Simulation summary

Task: estimate the GGA-PBE result for Cd3Se4Zn (space group Cm, no. 8).
Answer: E_form -0.64 eV atom⁻¹

Q: What does GGA-PBE give for InLi5P (space group P4/mmm, no. 123) (fixed Pd5InP cell)?
A: The mean NN distance is 2.497 angstrom and the average distance from the Li site to its first coordination shell is 2.705 angstrom.

Q: What does GGA-PBE give for YSc2InN4 (space group I-4m2) (+1% biaxial strain in the (001) plane)?
A: The εzz (z normal to the (001) plane) is -0.682 %.

Q: What does DFT-LDA give for Al2As3In2P (space group R3m, no. 160)?
A: The E_form is -0.32 eV atom⁻¹.

Task: estimate the GGA-PBEsol result for Pb3S2Se (space group Immm, no. 71).
Answer: volume per atom 26.6 Å³ per atom

Q: What does GGA-PBE give for a sheet of PI3?
A: The valence band maximum below the vacuum level is 6.02 eV.

Q: What does DFT-LDA give for MnNi2Pt (space group Pmmm, no. 47)?
A: The density of states within about 0.2 eV of the Fermi energy is 1.408 states/eV per atom, the average vF is 2.116 10⁵ m/s, the spin polarization near the Fermi level is -7.43 % and the maximum spin magnetic moment on a single atom is 3.306 μ_B.

Task: estimate the mBJ result for Cu2GaInO4 (space group C2/m, no. 12) (remark: doubtful).
Answer: harmonic mean of the directional hole effective masses 3.323 m₀